Computed values

Q: What does MACE-MPA-0 (machine-learned potential) give for Cd2Sn3S3Se2 in R-3m?
A: The mean atomic volume is 24.5 A^3/atom.

Q: What does r2SCAN give for Ta2Ni3 in P4/nmm?
A: The mean atomic volume is 13.5 A^3/atom.

Task: estimate the HISS result for MgHg3S4 in P-43m.
Answer: calculated minimum direct band gap 1.783 eV and directional harmonic mean hole mass ⟨1/m_h*⟩⁻¹ 0.354 m₀

Task: estimate the r2SCAN result for W4Al3 in I4/mmm.
Answer: calculated density 12.57 g/cm³, avg. NN distance r_NN 2.709 angstrom, lattice parameter a 3.270 angstrom, c 20.16 angstrom and mean distance d_avg of the 9 nearest atoms from the W site 2.731 angstrom

Q: What does DD-RSH-CAM give for CuC2N3 in Pnma (+2% (001) biaxial strain)?
A: The calculated minimum direct band gap is 5.865 eV.

Q: What does SCAN+rVV10 give for Pd7Al in I4/mmm?
A: The mean density of states in a window of roughly ±0.2 eV centred on E_F is 1.052 states/eV per atom.

Q: What does r2SCAN give for Sc3ZrRu4 in C2/m?
A: The mean atomic volume is 16.5 A^3/atom.

Q: What does mBEEF give for an atomically thin sheet of Nb2S3Te (uniaxially strained by +1.6% along a shortest lattice vector)?
A: The mean density of states in a window of roughly ±0.2 eV centred on E_F is 0.693 states/eV per atom, the ΔE vs. the undeformed cell is 1.748 meV per atom and the σ_2D (uniaxial, tensile positive) is 1.232 N/m.

Task: estimate the PET-OMat-S (machine-learned potential) result for Pd4Au2Ag3 in C2/m.
Answer: Hill shear modulus 36.51 GPa, Young's modulus (Voigt–Reuss–Hill average) 100.1 GPa, ν (Hill average) 0.371, aggregate compressional wave velocity V_P 3.743 km/s, polycrystalline transverse sound velocity 1.696 km/s and Debye temperature from elastic constants 223.1 K

Q: What does MACE-MPA-0 (machine-learned potential) give for LaFe7O12 in Im-3?
A: The aggregate compressional wave velocity V_P is 6.559 km/s, the polycrystalline transverse sound velocity is 3.196 km/s and the Debye temperature from elastic constants is 481.4 K.

Task: estimate the PET-OMat-S (machine-learned potential) result for Y3As4 in I-43d.
Answer: ΔH_f -1.12 eV per atom

Q: What does HSE06 give for K2ScInO4 in P-6m2 (+2% biaxial strain parallel to (0001), zero out-of-plane strain) (remark: doubtful)?
A: The directional harmonic mean hole mass ⟨1/m_h*⟩⁻¹ is 1.246 m₀.